* Zr2MoWO10 (Cm): PBEsol (remark: doubtful: the cell and its end members may not have kept one structure) ZrMoO₅–ZrWO₅ mixing energy (Pm endmembers as reference) 1.071 meV/atom